| Crystal | Case | Theory | Remark | Result |
|---|---|---|---|---|
| Al_Co substitutional defect at the coincidence-site interface of B20-type CoSi(001) and Ti-terminated TiN(111) | solute on an Co site, 1.8 Å from the interface, 1.15 nm²/solute, 6:15 matched surface cells, rotated 0°, TiN strained by 1.5%/-2.4% | DFT-r2SCAN | not checked against measurements; an idealized interface, with no sites tried inside the TiN; r2SCAN probably overstates its magnetism; the host has moments that may be an artifact; the interface was relaxed in a higher electronic state | E_seg vs. substitutional solute in bulk CoSi (E_seg < 0: segregation favored) -0.59 eV |
| Cu substituting for Si at the coincidence interface of B20 CoSi(001) with Ta-terminated WC-type TaN(0001) | area per solute 1.54 nm², supercell with 8:21 surface cells, rotation angle 0°, in-plane strains in TaN of -0.5% and -1.5% | DFT-r2SCAN | not checked against measurements; an idealized interface, with no sites tried inside the TaN; r2SCAN probably overstates its magnetism; the host has moments that may be an artifact; the interface was relaxed in a higher electronic state | minimum segregation energy over all sites, relative to a substitutional site in bulk CoSi (negative if bound) -0.85 eV |